Computed values

SiO2: α-quartz with 2 C, 1 N and 1 H added, and 2 Si removed, structure 61edd9 was studied in PBEsol, where its total energy change from the initial state equals -0.32 eV.

Within r2SCAN, Ge: the Ge(001) surface with 3 P and 3 H added, structure 1bff27 is found to have a total energy change from the initial state of 0.16 eV.

Si: silicon with 2 O and 1 S added, and 1 Si removed, in charge state +2, structure eaeafd was studied in PBEsol, where its total energy change from the initial state equals -1.29 eV.

Within r2SCAN, HfO2: polar orthorhombic HfO2 with 1 N added and 3 O removed, in charge state −1, structure 12aa43 is found to have a total energy change from the initial state of -0.47 eV.

Within r2SCAN, MgO: MgO with 2 B and 1 H added, and 3 Mg removed, in charge state −2, structure eed5be is found to have a total energy change from the initial state of -0.04 eV.

Within PBEsol, GaN: the GaN(10−10) surface with 1 Mg and 1 O added, structure 6d2a5d is found to have a total energy change from the initial state of -1.09 eV.

InP: InP with 2 N added, and 2 In and 1 P removed, structure 3cb747 was studied in PBEsol, where its total energy change from the initial state equals -0.08 eV.

Al2O3: the α-Al2O3(0001) surface with 1 Cl, 1 F and 2 H added, and 1 O removed, structure b498be was studied in PBEsol, where its total energy change from the initial state equals -0.09 eV.

Within r2SCAN, Cu: the Cu(111) surface with 2 C and 3 O added, structure 8f0069 is found to have a total energy change from the initial state of -0.68 eV.

SiC: 4H-SiC with 2 C added and 1 Si removed, structure be7b9d was studied in r2SCAN, where its total energy change from the initial state equals -4.18 eV.

TiN: the TiN(001) surface with 1 Hf, 1 N and 2 H added, structure fde39c was studied in PBEsol, where its total energy change from the initial state equals -0.34 eV.